DFT results

hexagonal close-packed Al
functional: DFT-PBE
average DOS within approximately ±0.2 eV of the Fermi level: 0.430 states/eV per atom

PtNi$_3$Si$_4$ (Pm, no. 6), ε$_{biax}$ = +0.5% in the (001) plane
functional: DFT-PBEsol
average DOS within approximately ±0.2 eV of the Fermi level: 0.282 states/eV per atom
energy relative to the unstrained structure: 0.582 meV atom⁻¹
average in-plane stress (σ$_{xx}$ + σ$_{yy}$)/2 (tensile > 0): 1.446 GPa

cubic SrSnO3 (Pm-3m)
functional: DFT-PBE
softest optical mode frequency at q = 0 (negative if unstable): 54.68 cm-1
relative permittivity ε$_r$ (electronic contribution, averaged over directions): 4.423
isotropically averaged refractive index n(λ → ∞): 2.103
birefringence (n$_e$ − n$_o$): 0.000

cubic SrTiO3 (Pm-3m), +0.8% biaxial strain in the (001) plane
functional: DFT (LDA)
remark: doubtful
softest optical mode frequency at q = 0 (negative if unstable): -89.53 cm-1

ordered Mg$_{0.25}$Zn$_{0.75}$O (Amm2, no. 38), -2.4% axial strain in the [010] direction
functional: PET-OMat-S (machine-learned potential)
volume per atom: 12.2 Å3/atom

Pb$_2$NbSnO$_6$ (Pmm2, no. 25)
functional: vdW-DF-cx
remark: doubtful: it includes the strain energy of another functional's geometry
E$_f$: -1.83 eV/atom

Ti$_7$C$_3$N$_4$ (I4mm, no. 107), ε$_{biax}$ = +3% in the (001) plane
functional: DFT-PBEsol
average DOS within approximately ±0.4 eV of the Fermi level: 0.341 states/eV per atom
energy relative to the unstrained structure: 31.82 meV atom⁻¹
average in-plane stress (σ$_{xx}$ + σ$_{yy}$)/2 (tensile > 0): 16.71 GPa

WSe$_3$ (P4/nmm, no. 129)
functional: DFT-PBEsol
remark: doubtful
average DOS within approximately ±0.2 eV of the Fermi level: 0.244 states/eV per atom

B2 CuZn
functional: PET-OMAD-S (machine-learned potential)
E$_f$: -0.11 eV/atom
measured: formation enthalpy -24.1 kJ/mol (ordered)

KLaSiS$_4$ (P2$_1$/m, no. 11), under biaxial strain of +2.4% in the (001) plane, other dimensions fixed
functional: HSE06@PBE
theoretical minimum direct band gap: 4.113 eV

YB$_6$ (Pm$\bar{3}$m, no. 221)
functional: PET-OMAD-S (machine-learned potential)
volume per atom: 9.7 Å3/atom

AgSn (R$\bar{3}$m, no. 166)
functional: DFT-PBE
average DOS within approximately ±0.2 eV of the Fermi level: 0.327 states/eV per atom

hexagonal close-packed Ti
functional: EAM (force field)
remark: without LO-TO splitting
highest Γ-point phonon frequency: 289 cm-1

ordered Cs$_{0.8}$Rb$_{0.2}$F (C2/m, no. 12)
functional: DFT-PBE
theoretical minimum direct band gap: 5.509 eV

ordered InSe$_{0.5}$S$_{0.5}$, ultrathin sheet
functional: HSE06@PBE
remark: doubtful
electron affinity (EA): 4.36 eV

Cu$_3$V$_2$FeO$_6$ (C2/m, no. 12)
functional: PBE+U
length of lattice vector a: 11.66 Å
b-axis length: 3.077 Å
lattice parameter c: 9.115 Å
∠(a, c) of the conventional cell: 119.1 degrees